1. monoclinic Hg3SeS2 in Cc: HSE06 hybrid DFT calculated least direct gap 0.17 eV, calculated band gap with spin-orbit coupling 0.14 eV, calculated least direct gap with spin-orbit coupling 0.14 eV
2. fluorite NpO2: r2SCAN meta-GGA mean electron effective mass 2.80 electron masses